First-principles data

formula  space group  method  result
CdTlBrCl2  Cmcm  r²SCAN with spin–orbit coupling  valence spin splitting 0.00 meV; valence spin splitting coefficient α 0.00 eV Å; conduction spin splitting 0.00 meV; conduction spin splitting coefficient α 0.00 eV Å
Sr17Ge6N14  P-1  r²SCAN with spin–orbit coupling  valence spin splitting 0.00 meV; valence spin splitting coefficient α 0.00 eV Å; conduction spin splitting 0.00 meV; conduction spin splitting coefficient α 0.00 eV Å
HfHSBr  R3m  r²SCAN with spin–orbit coupling  valence spin splitting 62 meV; conduction spin splitting 130 meV
HgCsBr3  C2/c  r²SCAN with spin–orbit coupling  valence spin splitting 0.00 meV; valence spin splitting coefficient α 0.00 eV Å; conduction spin splitting 0.00 meV; conduction spin splitting coefficient α 0.00 eV Å
PtGe2Te2S2  C2/m  r²SCAN with spin–orbit coupling  valence spin splitting 0.00 meV; valence spin splitting coefficient α 0.00 eV Å; conduction spin splitting 0.00 meV; conduction spin splitting coefficient α 0.00 eV Å
HgCu2GeSe2S2  C2  r²SCAN with spin–orbit coupling  valence spin splitting 12 meV; valence spin splitting coefficient α 0.74 eV Å; conduction spin splitting 1 meV; conduction spin splitting coefficient α 0.37 eV Å
Ba6Sn7S20  C2/c  r²SCAN with spin–orbit coupling  valence spin splitting 0.00 meV; valence spin splitting coefficient α 0.00 eV Å; conduction spin splitting 0.00 meV; conduction spin splitting coefficient α 0.00 eV Å
ZrLi2Cl6  R-3  r²SCAN with spin–orbit coupling  valence spin splitting 0.00 meV; valence spin splitting coefficient α 0.00 eV Å; conduction spin splitting 0.00 meV; conduction spin splitting coefficient α 0.00 eV Å